Computed values

cristobalite-like GeSe₂ (I4̄2d), magnesium interstitial (Mgᵢ) by DD-RSH-CAM → distance between Mg and its nearest neighbor Se in the +2 charge state 2.59 Å, distance between Mg and its nearest neighbor Se in the 0 charge state 2.53 Å
InGaZnO₄ (P2/m), tin-vacancy pair (Sn_In–V_Zn), Ga and Zn ordered in rows, charge 0, spin 1/2, on the In site with 6 O at a mean 2.19 Å, about C1 symmetry, nucleus: O with 2 Ga at 1.87 to 2.17 Å and 2 Zn at 2.00 to 2.02 Å, 2.53 Å from the atom with the most spin by DD-PBE0 on HSE06 geometries (remark: this charge is never the stable one) → ¹⁷O isotropic hyperfine coupling constant -12.5 MHz, uniaxial hyperfine constant b of the oxygen-17 nucleus (A∥ = a + 2b) -13.9 MHz, eQV_zz/h at the ¹⁷O nucleus -2.80 MHz, integrated spin magnetization in the atom's Voronoi volume 0.076 electrons
gas-phase reaction HfEt → Hf + Et by a collision-limit estimate on ωB97M-V//PBE0-D3(BJ) (remark: not checked against measurements; spin-orbit coupling is treated only roughly) → upper-limit estimate of log10(k_∞ / s⁻¹) at T = 200 °C -8.4, upper-limit estimate of log10(k_∞ / s⁻¹) at T = 300 °C -4.1, upper-limit estimate of log10(k_∞ / s⁻¹) at T = 400 °C -1.1
calcium- and titanium-codoped wurtzite Al₀.₇₅Sc₀.₂₅N, with 8.33% and 8.33% of cation sites occupied, respectively, 0 GPa, Al₂₈Sc₁₂Ti₄Ca₄N₄₈ quasirandom supercell, single configuration, one polar domain by r2SCAN+rVV10 (remark: not checked against measurements) → e33 piezoelectric coefficient 2.38 C/m², e31 piezoelectric coefficient -0.65 C/m², e15 piezoelectric coefficient -0.26 C/m², piezoelectric stress constant e31,f of a clamped thin film -2.14 C/m²
the gas-phase reaction TeMe(OH) → TeMe + OH by a collision-limit estimate on PBE0-D3(BJ) (remark: not checked against measurements; spin-orbit coupling is treated only roughly) → upper-limit estimate of log10(k_∞ / s⁻¹) at T = 200 °C -11.0, upper-limit estimate of log10(k_∞ / s⁻¹) at T = 300 °C -6.1, upper-limit estimate of log10(k_∞ / s⁻¹) at T = 400 °C -2.7
non-crystalline HfO₂ with 6.7 surface OH groups per square nanometer, reaction O-H* + SiMe3(NEt2) → O-SiMe3* + HNEt2 (SiMe3(NEt2) = (diethylamino)trimethylsilane), at a gas pressure of 10 Pa, in a 1.19 nm² simulation cell by transition-state theory on r2SCAN+rVV10 (remark: this method missed its lab check on sticking probabilities; one patch of a glass that a learned potential made; the saddle covers only part of the step) → Arrhenius activation energy at 250 °C, relative to the adsorbed state 0.87 eV, log10 of the forward prefactor in s⁻¹ at 250 °C, with the adsorbed state as the initial state 11.0, log k (base 10, k in s⁻¹) for the surface reaction from the adsorbed state at 250 °C 2.6, log10 of the rate constant of the reverse reaction in s⁻¹ at 250 °C -0.9, log10 of the probability of reaction per gas-surface collision at 250 °C -6.9
reaction RuO(EtCp)* → Ru(EtCp)* + O* on Ru(10-15) by optB88-vdW//rev-vdW-DF2 (remark: this method puts whole depositions too far uphill) → ΔE_rxn (species adsorbed separately) -0.93 eV
ScNi (Pm3̄m) by RPBE + Boltzmann transport (remark: the same calculation in r2SCAN missed its lab check) → λ_mfp at 295 K, from ρλ/ρ_e-ph 8.85 nm, current-weighted electron mean free path at 295 K 9.09 nm
reaction Rh(Me-amd)(CO)2* + H* → Rh(CO)2* + HMe-amd* on Al/Rh-terminated RhAl(110), HMe-amd: N,N'-dimethylacetamidine, Me-amd: N,N'-dimethylacetamidinate by RPBE//rev-vdW-DF2 (remark: this method puts whole depositions too far uphill) → ΔE_rxn (species adsorbed separately) -0.04 eV
gas-phase dissociative electron attachment e⁻ + BCl2(NEtMe) → BCl(NEtMe)⁻ + Cl by CCSD(T)//ωB97X-D3(BJ) (remark: not checked against measurements) → thermochemical threshold at 0 K 4.51 eV
layer of atomic chlorine adsorbed on silicon-terminated C49-TiSi₂(021) (cell axes ordered a < c < b), surface cell area 1.36 nm² by r2SCAN+rVV10//rev-vdW-DF2 (remark: not checked against measurements; the surface itself rearranges; at best metastable in rev-vdW-DF2; may be far too high, as forms that rebuild the surface were set aside) → average formation energy per adsorbate at a coverage of 11.1 nm⁻², relative to gas-phase Cl₂ -2.06 eV
interstitial H in amorphous In-Zn oxide (In:Zn = 1:1), 162-atom sample no. 7, Fermi level at the conduction band minimum, against ½H2 by DD-PBE0 (remark: a learned potential made the glass; the activation energy is too high, to judge by measurements) → E_f + E_m (lowest formation energy, long-range migration barrier), q = +1 0.05 eV
amorphous Si3N4 with 4.3 F and 4.3 NH per nm², reaction Mo(CO)6 → MoC6O6* (in which the surface's Si-N bond parts), 1.16 nm² cell, gas at 10 Pa by transition-state theory on r2SCAN+rVV10 (remark: this method missed its lab check on sticking probabilities; its edge-sharing tetrahedra may be unusually reactive; one patch of a glass that a learned potential made; the slab has a lower form; with estimated vibrations) → log10 of the forward prefactor in s⁻¹ at 250 °C, with the adsorbed state as the initial state 13.1, log k (base 10, k in s⁻¹) for the surface reaction from the adsorbed state at 250 °C -6.5
SiO₂ on Si₀.₇₅Ge₀.₂₅(110) pseudomorphic to Si, Si dangling bond (backed by three Si, a centre of the Pb family) near the interface, 0.7 Å into the Si0.75Ge0.25 from interface 2, total charge +1, reaction: Si-H + H in a bond of the channel → bare Si + H2 by DFT (r2SCAN) (remark: one path at one site in one model; the H2 is bound to the site; the same calculation in HSE06 missed its lab check) → E_a,fwd 0.87 eV, reverse energy barrier 0.63 eV, energy of the final state relative to the initial state 0.25 eV
antiparallel bilayer of CdI2-type CaCl2 on InSe in AbbA CbA stacking, anion positions in capital letters, lowest plane first, strained to remove the lattice mismatch by HSE06-D3(BJ) on r2SCAN+rVV10 geometries (remark: not checked against measurements) → electrostatic potential jump from the vacuum below to the vacuum above 98.3 mV
the gas-phase silylation TiBr4 + SiH4 → Ti(SiH3)Br3 + HBr by ωB97X-D3(BJ) → distance between the newly bonded Ti and Si atoms in the first product 2.50 Å, Mayer bond order of the first product's new titanium–silicon bond 0.96, first product's Hirshfeld charge on titanium 0.27 e, length of the newly formed H–Br bond in the second product 1.42 Å, Mayer bond order (MBO) of the newly formed H–Br bond in the second product 0.99